Formula & Symmetry & Case & Method & Remark & A_iso(²⁹Si) [MHz] & Anisotropic ²⁹Si hyperfine constant b (A∥ = a + 2b) [MHz] \\
\hline
3C-silicon carbide & F-43m & Sc substitutional on Si (ScSi), 3C polytype, charge 0, spin 1/2, about C3v symmetry, nucleus: Si with 4 C at 1.88 to 1.89 Å, 3.57 Å from the atom with the most spin, mean of 3 alike & PBEsol on HSE06 geometries & the isotropic part lacks core polarization & 0.67 & -0.16 \\
diamond cubic silicon & Fd-3m & Be in an interstitial position (Be_i), charge +1, spin 1/2, about D3d symmetry, nucleus: Si with 4 Si at 2.35 to 2.36 Å, 5.25 Å from the atom with the most spin, mean of 6 alike & HSE & the isotropic part lacks core polarization & -9.02 & -0.31 \\